Simulation summary

We ran r2SCAN+rVV10 on Zn_6 on graphene (minimum-energy surface-parallel geometry) and found that its shortest Zn-Zn distance within the cluster is 2.55 Å, its shortest distance to a surface C atom is 3.25 Å, its net Bader charge on the cluster is 0.09 e, its net Hirshfeld spin moment on the cluster is 0.0 μB and its adhesion energy against the free cluster frozen in this shape (positive if bound) is 0.95 eV.